Relaxed structures from a DFT study of the gas-phase ligand exchange Mo(CH2CHCH2)4 + AlH3 → MoH(CH2CHCH2)3 + AlH2(CH2CHCH2)

They can include metastable forms and fragments. Learned potentials proposed many of the starting structures.

A free molecule (9 C, 16 H and 1 Mo atoms, singlet), relaxed in ωB97X-D3(BJ):
26
pbc="F F F"
Mo -0.165 0.294 -0.088
C 0.793 -1.506 0.77
H 1.694 -1.837 0.238
H 0.911 -1.469 1.856
C -0.449 -1.909 0.191
H -0.452 -2.463 -0.751
C -1.653 -1.361 0.648
H -1.811 -1.148 1.704
H -2.561 -1.54 0.066
C -1.129 0.107 -2.077
H -1.309 1.162 -2.333
H -1.992 -0.545 -2.236
C 0.184 -0.404 -2.226
H 0.369 -1.47 -2.383
C 1.237 0.451 -1.859
H 1.145 1.523 -2.085
H 2.265 0.084 -1.805
C 1.572 1.494 0.771
H 2.046 2.271 0.164
H 2.264 0.765 1.202
C 0.371 1.816 1.451
H -0.137 2.755 1.196
C -0.341 0.842 2.167
H -1.33 1.109 2.546
H 0.195 0.09 2.75
H -1.718 0.889 0.124

The products' complex (1 Al, 12 C, 23 H and 1 Mo atoms, singlet), relaxed in ωB97X-D3(BJ):
37
pbc="F F F"
Mo 0.628 0.289 0.456
C 1.023 1.201 2.519
H 1.387 2.224 2.413
H 1.604 0.596 3.223
C -0.358 0.906 2.425
H -0.769 0.074 2.998
C -1.162 1.44 1.408
H -2.162 1.017 1.278
H -1.051 2.47 1.073
C 1.096 2.476 -0.151
H 1.241 3.066 0.755
H 0.455 2.947 -0.902
C 2.107 1.62 -0.627
H 2.158 1.415 -1.699
C 2.858 0.815 0.26
H 3.526 0.071 -0.182
H 3.19 1.211 1.22
C -3.521 -1.443 -1.546
H -3.243 -2.328 -0.962
H -4.501 -1 -1.346
C -2.703 -0.937 -2.478
H -3.051 -0.055 -3.035
C -1.323 -1.412 -2.812
H -1.15 -2.428 -2.421
H -1.185 -1.444 -3.907
C -0.643 -1.589 0.617
H -1.667 -1.476 0.984
H -0.565 -2.17 -0.302
C 0.392 -1.675 1.586
H 0.157 -1.571 2.646
C 1.741 -1.613 1.205
H 2.085 -2.09 0.286
H 2.497 -1.513 1.987
Al -0.051 -0.08 -2.098
H -0.658 0.699 -0.697
H 1.11 -0.69 -1.018
H 0.504 0.977 -3.156

An intermediate (1 Al, 12 C, 23 H and 1 Mo atoms, singlet), relaxed in ωB97X-D3(BJ):
37
pbc="F F F"
Mo 0.137 0.381 -0.256
C -0.933 -0.384 -2.141
H -0.771 0.305 -2.972
H -0.799 -1.436 -2.41
C -1.88 -0.087 -1.138
H -2.392 -0.892 -0.605
C -1.974 1.222 -0.616
H -1.904 2.089 -1.272
H -2.614 1.361 0.26
C 1.58 0.311 1.499
H 2.619 0.031 1.294
H 1.11 -0.262 2.303
C 1.238 1.668 1.292
H 1.991 2.352 0.9
C -0.099 2.1 1.296
H -0.806 1.714 2.03
H -0.31 3.113 0.947
C 1.947 0.131 -1.747
H 2.858 -0.348 -1.377
H 1.503 -0.327 -2.629
C 1.767 1.485 -1.458
H 2.531 1.976 -0.855
C 0.522 2.126 -1.669
H -0.025 1.975 -2.601
H 0.416 3.136 -1.261
C 0.896 -2.062 -0.243
H 1.023 -2.136 -1.321
H 1.807 -2.061 0.36
C -0.276 -2.531 0.301
H -1.104 -2.702 -0.4
C -0.565 -2.815 1.7
H 0.335 -2.956 2.314
H -1.271 -3.65 1.814
Al -1.545 -1.132 2.214
H -1.106 -0.452 3.59
H -3.078 -1.121 1.759
H -0.831 -0.122 1.099

The reactants' complex (1 Al, 12 C, 23 H and 1 Mo atoms, singlet), relaxed in ωB97X-D3(BJ):
37
pbc="F F F"
Mo -0.275 -0.153 0.385
C -1.386 -0.635 -1.576
H -1.213 0.15 -2.313
H -1.27 -1.646 -1.984
C -2.347 -0.486 -0.55
H -2.859 -1.375 -0.176
C -2.467 0.673 0.23
H -2.364 1.668 -0.198
H -3.114 0.615 1.109
C 1.382 -0.153 1.973
H 2.419 -0.146 1.619
H 1.186 -0.917 2.726
C 0.729 1.101 2.022
H 1.249 1.985 1.648
C -0.65 1.232 2.239
H -1.181 0.605 2.953
H -1.088 2.221 2.078
C 1.482 -0.172 -1.177
H 2.424 -0.65 -0.902
H 0.976 -0.598 -2.043
C 1.252 1.144 -0.706
H 2.038 1.568 -0.081
C -0.006 1.793 -0.787
H -0.58 1.78 -1.712
H -0.084 2.734 -0.233
C 0.535 -2.357 0.272
H 0.682 -2.813 -0.71
H 1.412 -2.362 0.918
C -0.767 -2.362 0.791
H -1.546 -2.764 0.142
C -1.139 -1.616 1.934
H -0.52 -1.622 2.832
H -2.212 -1.55 2.142
Al 2.264 1.221 -3.078
H 2.887 2.568 -2.5
H 0.873 1.274 -3.852
H 3.282 0.047 -3.435
